Simulation summary

| Crystal | Case | Theory | Remark | Apparent activation energy relative to the gas-phase reactant [eV] | E<sub>TS</sub>(covered) − E<sub>TS</sub>(clean), both relative to the gas phase [eV] |
|---|---|---|---|---|---|
| dissociation of adsorbed Ir(acac)(CO)<sub>2</sub> into Ir(CO)<sub>2</sub>* and acac* on iridium(111) bearing a C<sub>2</sub>H<sub>5</sub> precoverage of 5.0 nm⁻² | 1.61 nm² cell, acac: acetylacetonate | RPBE//rev-vdW-DF2 | DFT didn't follow the whole path | 5.85 | 5.35 |